First-principles data

formula  symmetry  case  method  atomic volume [A^3/atom]
PbMgSSe  Pmm2  -  DFT (PBEsol)  29.9
Sn3CGe2  Cm  -  DFT (PBEsol)  23.8
BiAsSTe2  R3m  -  PBE+D3(BJ)  27.4
GaAlN2  P3m1  at 0.5 GPa  SevenNet-l3i5 (machine-learned potential)  11.1
ordered Ge0.5Si0.5O2  P-421m  -  SevenNet-0+D3(BJ) (machine-learned potential)  8.7
MoSnS2Te2  P-6m2  at 3 GPa  rev-vdW-DF2  22.2
TiSn2Se6  R-3  -0.5% biaxial strain in the (0001) plane  DFT (LDA)  23.0
ordered Sn0.5Si1.5C3  R3m  -  rev-vdW-DF2  10.9